## Ag₁₆Zn₈CrSn₇Te₈S₂₄ (space group Cm), (001) surface
r²SCAN+rVV10 results
surface formation energy: 0.58 J/m2

## TmNiSn (space group Pnma), (100) surface, NM calculation
r²SCAN+rVV10 results
surface formation energy: 1.66 J/m2

## Hf₃GeO₈ (space group I-42m), (001) surface
DFT (r2SCAN) results
surface formation energy: 1.38 J/m2

## TiTa₈ (space group I4/mmm), (301) surface
DFT (r2SCAN) results
surface formation energy: 2.46 J/m2

## Li₂Mn₅Si₅O₁₆ (space group P1), (001) surface
r²SCAN+U results
remark: may be polar
surface formation energy: 0.88 J/m2

## X2-Lu₂SiO₅, (110) surface
DFT (r2SCAN) results
surface formation energy: 1.39 J/m2

## AgCuHgSnS₄ (space group I-4), (001) surface
DFT (r2SCAN) results
surface formation energy: 0.44 J/m2

## ZnSc₃N₂ (space group P6₃/mmc), (10-10) surface
DFT (r2SCAN) results
surface formation energy: 1.21 J/m2

## Ag₃SbO₄ (space group P4₁22), (001) surface
DFT (r2SCAN) results
surface formation energy: 0.72 J/m2

## Nowotny phase Nb₅Si₃N, (10-12) surface
DFT (r2SCAN) results
surface formation energy: 2.32 J/m2

## Ca₅Sn₂As₆ (space group Pbam), (100) surface
DFT (r2SCAN) results
surface formation energy: 0.51 J/m2

## CrB-type NiB, (010) surface, NM calculation
DFT (r2SCAN) results
surface formation energy: 1.96 J/m2

## FeNi₈ (space group I4/mmm), (411) surface
DFT (r2SCAN) results
surface formation energy: 2.50 J/m2

## CeRu₂CP (space group Cmcm), (110) surface
r²SCAN+rVV10 results
surface formation energy: 2.09 J/m2

## TiPtSi (space group Pnma), (101) surface
r²SCAN+rVV10 results
surface formation energy: 2.57 J/m2

## Lu7Bi8RuO32 (space group P1), (11-1) surface
DFT (r2SCAN) results
surface formation energy: 0.84 J/m2

## Ti₃VMo (space group P2₁/m), (10-2) surface
DFT (r2SCAN) results
surface formation energy: 2.21 J/m2

## Ni₃RhGe₄ (space group P2₁/m), (001) surface, NM calculation
RPBE results
surface formation energy: 1.23 J/m2

## Y₂IrGe (space group P2₁/m), (100) surface
DFT (r2SCAN) results
surface formation energy: 1.17 J/m2

## GdSbBr₆ (space group C2), (001) surface
r²SCAN+rVV10 results
surface formation energy: 0.09 J/m2

## Cd2SeS (space group Pna21), (210) surface
DFT (r2SCAN) results
surface formation energy: 0.37 J/m2

## ordered CdSiAs₀.₅P₁.₅ (space group C2), (11-1) surface
DFT (r2SCAN) results
surface formation energy: 0.76 J/m2

## Sc4Ni3Ir (space group Pmmm), (111) surface, no spin
DFT (r2SCAN) results
surface formation energy: 1.66 J/m2

## BaSrBi₃ (space group Pnna), (210) surface
r²SCAN+rVV10 results
surface formation energy: 0.55 J/m2